Simulation summary

Within ωB97M-V (PySCF), the Al(CH3) + H3Ge–OH insertion reaction is found to have a binding energy E_b of the complex of 42.43 kJ/mol.
a single antimony atom migrating by the Si⁰–Si²⁺–O route at the thick model C Si(001)–SiO2 interface (no. 30, with Si–Si = 2.33 Å and Si–O–Si = 141°) was studied in HSE06 hybrid DFT, where its formation energy E_f relative to the atom in bulk crystalline Si equals 3.44 eV, its net energy change on hopping equals -0.07 eV and its migration barrier E_m equals 1.48 eV.
Sb-doped a-Co0.50Si0.50/Si contact sample 2 (dopant on Si site 4, layer 2, coordination: 1 Co + 4 Si) was studied in r2SCAN (VASP, relaxed, cutoff ev: 500, datasets: semicore, spin orbit: False), where its energy change on segregation from the bulk equals -0.88 eV, its shift in the Schottky barrier for electrons equals -0.280 eV and its dopant-induced volume change equals 10.0 Å3.
a Σ19(331) grain boundary in Cu with S for its tight atom was studied in r2SCAN meta-GGA, where its segregation energy normalized by the number of defects equals -0.61 eV and its excess volume equals 1.23 Å.
Si hopping along O-Ir(for Si⁴⁺)-O at a Si(110)/SiO2 interface, model D (around 29: Si-O-Si 158° and 144°) was studied in HSE06 (CP2K, on relaxed structures, force limit: 0.02), where its net energy change on hopping equals 1.45 eV.
P for Si in plane 2 (site 1, with 2 Ge and 2 Si as neighbours) at a contact of amorphous Ti0.62(Si,Ge)0.38 on Si0.5Ge0.5, sample 2 was studied in HSE06+SOC, where its energy change on segregation from the bulk equals -0.94 eV and its shift in the Schottky barrier for electrons equals -0.306 eV.
the Si jump along O-Si⁴⁺-O around site 9 of Si(110)/SiO2 interface model B (Si-O-Si bond angles of 130° and 122°) was studied in PET-MAD (a learned potential, repeats: 2x2x1), where its formation energy E_f relative to the atom in bulk crystalline Si equals 3.69 eV.
Within r2SCAN (VASP, on a learned potential's structure, cutoff ev: 450, mesh ang: 32, semicore: True), Rh Σ7(123) GB + S_i (site 1) is found to have a segregation energy normalized by the number of defects of -1.73 eV.
As-doped a-Ti0.50Si0.50/Si contact sample 7 (dopant on Si site 3, layer 1, coordination: 4 Ti + 2 Si) was studied in r2SCAN (VASP, relaxed, k points: 4), where its energy change on segregation from the bulk equals -1.22 eV, its shift in the Schottky barrier for electrons equals -0.04 eV and its dopant-induced volume change equals 1.37 Å3.
the second structural variant of the Σ9(114) boundary in tungsten with one chlorine atom occupying interstice 2 and another replacing the host atom at the loosely packed site was studied in HSE06 (our DFT code, on a learned potential's structure, mesh ang: 24), where its segregation energy normalized by the number of defects equals -3.14 eV.
Within r2SCAN (our DFT code, on VASP's structure), S-doped a-Co0.50Si0.50/Si contact sample 2 (dopant on Si site 4, layer 2, coordination: 1 Co + 4 Si) is found to have an energy change on segregation from the bulk of -1.66 eV and a shift in the Schottky barrier for electrons of -0.550 eV.
Within CCSD(T) at the basis limit, the SiF2 + H3CH2Si–PH2 insertion reaction is found to have a binding energy E_b of the complex of 18.26 kJ/mol, a ΔE‡_ins of 82.75 kJ/mol and a ΔE_rxn of -125.10 kJ/mol.
a (11-22) grain boundary in Ru with C in hole 3 was studied in r2SCAN (VASP, on a learned potential's structure, cutoff ev: 450, mesh ang: 32, semicore: True), where its segregation energy normalized by the number of defects equals 0.12 eV and its grain boundary excess energy equals 0.87 J m-2.
Within kinetic Monte Carlo on r2SCAN (VASP), chemisorbed oxygen on Mo(110) dosed at 450 K with 81 L of O2 is found to have an atomic oxygen coverage Θ of 0.70 ML.
the indium impurity occupying silicon site 3 in plane 5, surrounded by 4 Si, at an amorphous Ti0.50Si0.50 contact on silicon (sample 8) was studied in HSE06+SOC, where its energy change on segregation from the bulk equals -0.35 eV and its shift in the Schottky barrier for electrons equals 0.785 eV.
oxygen on Th(111) at -3% strain was studied in BEEF-vdW (VASP, free layers: 2, k points: 12, layers: 4, spin orbit: False), where its E_ad of O at 1/4 ML coverage equals -5.12 eV.